Simulation summary

Calculations on a neutral Hf vacancy in HfFeIn₅ (Pmmm) (28 atoms per supercell) with r²SCAN+rVV10 yield a density of states within about 0.4 eV of the Fermi energy of 0.392 states/eV per atom, a total spin moment per cell of 0.000 μ_B and a maximum local spin moment of 2.578 μ_B.
With HSE06 hybrid DFT, we obtain for Hf at the Ti position (site 1 of 2) in Ti₂MoC₃ (Pnma) (substitution level 1/16) a density of states within about 0.4 eV of the Fermi energy of 0.241 states/eV per atom.
Calculations on Cd at the Au position (5-fold site) in LaAu₃In₄ (P4/mmm) (substitution level 1/12) with HSEsol yield a density of states within about 0.4 eV of the Fermi energy of 0.343 states/eV per atom.
With r2SCAN meta-GGA, we obtain for Hg substituting for Pd in Ti3Pd (Pm-3n) (1 in 8) a density of states within about 0.4 eV of the Fermi energy of 1.209 states/eV per atom.
Calculations on LaBiRu2O6 (R3) with r²SCAN+rVV10 yield a density of states within about 0.4 eV of the Fermi energy of 0.725 states/eV per atom.
With GGA-PBEsol, we obtain for Mn at the Fe position in FeIrO₄ (I4₁md) (substitution level 1/4) a density of states within about 0.4 eV of the Fermi energy of 0.505 states/eV per atom, a spin polarization around the Fermi energy of 4.57 %, a total spin moment per cell of 1.049 μ_B and a maximum local spin moment of 2.232 μ_B.
Calculations on Sn at the Ga position in TaZn₂Ga₄ (I4/mmm) (substitution level 1/16) with r²SCAN+SOC yield a density of states within about 0.4 eV of the Fermi energy of 0.362 states/eV per atom.
Calculations on Pb at the Zr position in Zr₂GaN (P6₃/mmc) (substitution level 1/16) with r²SCAN+SOC yield a density of states within about 0.4 eV of the Fermi energy of 0.381 states/eV per atom.